With r2SCAN+rVV10, we obtain for the 4H-SiC(000-1) surface with every top-layer C capped by one H, after 1.0 H per nm² are exchanged for Br (0.98 nm² cell) (remark: from a provisional projection; on the hexagonally stacked one of this polytype's two terraces) a mean ICOHP per Br–C bond, added Br with 1 C neighbours of -5.68 eV and an average Br–C ICOBI of added Br atoms coordinated to 1 C of 0.90.